Computed values

| Compound | System | Method | Remark | Total cross section for ionization by electron impact at 50 eV [Å²] | Total cross section for ionization by electron impact at 70 eV [Å²] | Total cross section for ionization by electron impact at 100 eV [Å²] | Total cross section for ionization by electron impact at 200 eV [Å²] | Total cross section for ionization by electron impact at 500 eV [Å²] | Total cross section for ionization by electron impact at 1000 eV [Å²] |
|---|---|---|---|---|---|---|---|---|---|
| gaseous ZrCl(NH2)2 | name: diamidochlorozirconium | binary-encounter-Bethe (BEB) theory on G0W0 levels//ωB97X-D3(BJ) | not checked against measurements | 14.2 | 14.7 | 14.2 | 11.1 | 6.42 | 3.87 |
| gaseous Si(OH)(OtBu)2 | name: bis(tert-butoxo)(hydroxo)silicon | binary-encounter-Bethe (BEB) theory on G0W0 levels//ωB97X-D3(BJ) | not checked against measurements | 29.5 | 31.6 | 31.0 | 24.9 | 14.7 | 8.94 |
| gaseous MoCl(NCMe) | name: (acetonitrile)chloromolybdenum | binary-encounter-Bethe (BEB) theory on G0W0 levels//ωB97X-D3(BJ) | not checked against measurements; a ground state's spin is unsure | 17.5 | 18.0 | 17.1 | 13.3 | 7.68 | 4.63 |
| gaseous W(CO)4(N2) | name: tetracarbonyl(dinitrogen)tungsten | binary-encounter-Bethe (BEB) theory on G0W0 levels//ωB97X-D3(BJ) | not checked against measurements | 19.6 | 21.3 | 21.3 | 17.8 | 10.9 | 6.70 |
| gaseous Bi(vinyl)2 | name: divinylbismuth | binary-encounter-Bethe (BEB) theory on G0W0 levels//ωB97X-D3(BJ) | not checked against measurements | 15.8 | 16.0 | 15.0 | 11.3 | 6.41 | 3.83 |
| gaseous ZrClBr | name: bromochlorozirconium | binary-encounter-Bethe (BEB) theory on G0W0 levels//ωB97X-D3(BJ) | not checked against measurements | 13.2 | 13.3 | 12.4 | 9.36 | 5.28 | 3.15 |
| gaseous Cr(CO)4(NH3) | name: amminetetracarbonylchromium | binary-encounter-Bethe (BEB) theory on Hartree-Fock orbitals with an ωB97M-V threshold | not checked against measurements; its ionization threshold is unsure | 14.9 | 16.7 | 17.3 | 15.0 | 9.45 | 5.90 |